First-principles data

- monoclinic hafnia (#14), O vacancy adjacent to a substitutional Ca impurity at the Hf site, charge +1, spin 1/2, on the O site with 3 Hf at a mean 2.08 Å, about C1 symmetry, nucleus: O with 3 Hf at 2.04 to 2.19 Å, 2.54 Å from the atom with the most spin: HSE06 (remark: this charge is never the stable one) ¹⁷O isotropic hyperfine coupling constant -18.6 MHz, ¹⁷O anisotropic HFCC A_aniso (A∥ = A_iso + 2A_aniso) -15.8 MHz, C_Q(¹⁷O) -1.79 MHz, η_EFG 0.87, spin density integrated over the atom's Voronoi cell 0.091 electrons, PAW-sphere s spin population of the atom 0.003 electrons
- monoclinic zirconium dioxide, substitutional La impurity at the Zr site adjacent to a substitutional Cl impurity at the O site, charge -1, spin 1/2, on the O site with 3 Zr at a mean 2.09 Å, about C1 symmetry, nucleus: O with 4 Zr at 2.13 to 2.23 Å, 2.13 Å from the atom with the most spin: DD-PBE0 on HSE06 geometries ¹⁷O isotropic hyperfine coupling constant 0.24 MHz, ¹⁷O anisotropic HFCC A_aniso (A∥ = A_iso + 2A_aniso) -3.10 MHz, C_Q(¹⁷O) -1.05 MHz, spin density integrated over the atom's Voronoi cell 0.041 electrons